Calculated properties

| Crystal | Functional | Remark | Result |
|---|---|---|---|
| amorphous Mo₅₅Ni₁₇Co₁₁B₁₇ | DFT (r2SCAN) | a learned potential made the glass | density 9.29 g/cm³ |
| amorphous Al₀.₈Mg₀.₂O₁.₂₁₉N₀.₁₂₁ | r²SCAN+rVV10 | a learned potential made the glass | density 3.02 g/cm³ |
| amorphous Si₂₉C₁₄N₂₇H₃₀ (at.%, 2.212 g/cm3) | r²SCAN with HSE06's shift | a learned potential made the glass; this method failed a lab check: refractive index | refractive index at 633 nm 2.044 |
| amorphous 90.1HfO₂·9.9Sc₂O₃ | r²SCAN+rVV10 | a learned potential made the glass | Cahill-Pohl minimum thermal conductivity at 300 K 0.90 W/(m K); Cahill-Pohl minimum thermal conductivity at high temperature 0.99 W/(m K); longitudinal speed of sound 4.72 km/s; transverse speed of sound 2.44 km/s |
| amorphous Sb₄₀Te₂₄S₃₆ | r²SCAN+rVV10 | a learned potential made the glass | electronic dielectric constant 11.9; static dielectric constant 32.6 |
| amorphous Si69Y31 oxynitride with 20% N | DFT (r2SCAN) | a learned potential made the glass | static dielectric constant 9.107 |
| amorphous Fe₇₅Ta₇B₁₈ | DFT (r2SCAN) | a learned potential made the glass | harmonic heat capacity (500 K) 0.415 J/(g K); harmonic heat capacity (600 K) 0.421 J/(g K) |
| amorphous Ta₆₉Ti₂₁Zr₁₀ | DFT (r2SCAN) | a learned potential made the glass; some cells are partly ordered; this method failed its lab check | total thermal conductivity (100 K) 2.07 W/(m K); total thermal conductivity (150 K) 2.95 W/(m K); total thermal conductivity (200 K) 3.82 W/(m K); total thermal conductivity (250 K) 4.69 W/(m K); total thermal conductivity (400 K) 7.31 W/(m K); total thermal conductivity (500 K) 9.08 W/(m K) |